Simulation summary

formula  case  functional  remark  Ga 2p3/2 core-level binding energy (CLBE, from the surface's pre-adsorption vacuum level, aligned to one measured peak) [eV]
bare GaAs (110) substrate  surface Ga atom (bonded to 2 As, and to 2 F of the adsorbate; 0.5 Å below the adsorbate-free surface's top heavy atom) beside reacted ClF3 (split into Cl (on As), F (on As) and 2 × F (on Ga)), coverage 0.74 per nm²  PBEsol ΔSCF on r2SCAN+rVV10 geometries  its lab check passed, but had no case like this; its calibration, in a metal, may not carry over; other products may be lower  1122.04
bare GaN(10-10)  surface Ga atom (bonded to 3 N, and to Cl of the adsorbate; 0.1 Å below the adsorbate-free surface's top heavy atom; one of 2 alike) beside reacted Si2Cl6 (split into Cl4Si2 (on Ga and N) and 2 × Cl (on Ga)), coverage 1.01 per nm²  PBEsol ΔSCF on r2SCAN+rVV10 geometries  its lab check passed, but had no case like this; its calibration, in a metal, may not carry over; other products may be lower  1122.62